Computed values

Within r²SCAN, AsFe6Mn (I4/mmm) is found to have a mean atomic volume of 12.2 Å^3/atom.
AgBiI4 (P2/m) was studied in r2SCAN+rVV10, where its formation enthalpy equals -0.42 eV/atom.
KLuHf2O6 (Pmc21) was studied in GGA-PBE, where its mean atomic volume equals 13.2 Å^3/atom.
Bi2O9Sr6 (P2) was studied in r²SCAN, where its formation enthalpy equals -2.44 eV/atom.